Simulation summary

Ti at the Σ5 (210)[001] symmetric tilt grain boundary in bcc Mo (1.13 solute atoms per nm²) was studied in PBEsol (remark: the same calculation in r2SCAN missed its lab check; the solute's site lies off the boundary plane), where its energy change on moving the solute from its most stable bulk Mo site to the most stable segregation site (negative if bound) equals 0.06 eV.